First-principles data

r2SCAN predicts that tetragonal ordered GaAs0.25Sb0.75 (No. 115) (remark: doubtful: two programs disagree under PBEsol) has a c-axis lattice parameter of 12.01 angstrom.
r2SCAN predicts that hexagonal Cd2MnO3 (No. 186) (remark: not the ground state) has a volume of 15 Å3/atom.
PET-OMAD-S (machine-learned potential) gives tetragonal AgCuIn2Se4 (No. 82) (under +3% shear between [001] and [100]) (remark: without LO-TO splitting) a highest optical phonon frequency at Γ of 206 cm⁻¹.
r2SCAN-L predicts that orthorhombic CaLaIrRuSn2 (No. 25) has a volume of 24 Å3/atom.